Computed values

| Compound | Space group | System | lab value | Theory | Remark | WF [eV] |
|---|---|---|---|---|---|---|
| tetragonal ScTiAg$_4$ | P4/mmm, #123 | (1 0 1) surface plane, 12.8 Å slab | - | r2SCAN | - | 4.25 |
| AgZnTe$_2$ | - | thin (110)-oriented layer, thickness ~9 Å, Se replacing the outermost Te atoms | - | r2SCAN | doubtful: the cells may differ in a second way, such as a distortion that only some of them made, so their differences needn't come from the stated change | 5.51 |
| hexagonal YIrBi | P$\bar{6}$2m, #189 | (10$\bar{1}$0) surface plane, 19.7 Å slab | - | HSE06 | - | 3.18 |
| NbW2Mo | Immm | (010) surface, 4.5 Å film | - | r2SCAN+SOC | - | 4.49 |
| TaWGe2Si2 | P4/mmm | (110) surface, 6.9 Å film | - | HSE12s+SOC | - | 4.32 |
| ScAu$_8$Ag$_2$ | - | thin (100)-oriented layer, roughly 14 angstroms thick, using the ordered phase's crystallographic axes, outermost silver atoms replaced by copper | - | vdW-DF-cx | - | 4.60 |
| cubic MgGa$_3$ | Pm$\bar{3}$m, #221 | (1 1 1) surface plane, 11.9 Å slab | - | PBEsol | doubtful | 3.92 |
| SrCuS2 | Cmcm | (001) surface, 6.8 Å film | - | PBEsol | - | 4.05 |
| trigonal Ta$_2$W$_3$Mo$_4$ | P$\bar{3}$m1, #164 | (11$\bar{2}$0) surface plane, 6.7 Å slab | - | r2SCAN | - | 4.75 |
| trigonal Fe$_4$Co | P$\bar{3}$m1, #164 | (0001) surface plane, 19.2 Å slab | - | PBEsol | - | 5.33 |
| Nb3Ru | Cmcm | (001) surface, 6.8 Å film | - | PBEsol | - | 4.52 |
| NiSiP2 | P3m1 | (11-20) surface, 3.4 Å film | - | HSE03 | - | 5.37 |
| tetragonal yttrium tetraboride | P4/mbm, #127 | (1 0 1) surface plane, 6.9 Å slab | YB4 (phase not stated): work function 3.45 eV (1890 K, effective work function, approximate, thermionic emission) | LDA | - | 4.37 |
| Pt4Ni5 | I4/mmm | (100) surface, 7.8 Å film | - | PBEsol | - | 4.95 |
| ScZrRuCo | F-43m | (110) surface, 4.5 Å film | - | BEEF-vdW | - | 3.96 |
| orthorhombic Mo$_3$GeSi$_5$ | Imm2, #44 | (1 1 0) surface plane, 12.2 Å slab | - | PBEsol | - | 4.59 |